First-principles data

| Crystal | Space group | Case | Functional | Calculated E<sub>g</sub> [eV] | experiment |
|---|---|---|---|---|---|
| TiSi3O8 | P3 | - | DFT-HSE06 | 5.99 | - |
| SiGe<sub>5</sub>N<sub>8</sub> | Pm, monoclinic | - | HSE06@PBE | 4.03 | - |
| orthorhombic InS | Pnnm | started as Pnnm | HSE06@PBE | 1.51 | band gap = 1.9 eV (orthorhombic) |
| Pb<sub>2</sub>Cd<sub>3</sub>ZnSe<sub>6</sub> | P4/mmm, tetragonal | - | DFT (LDA) | 0.00 | - |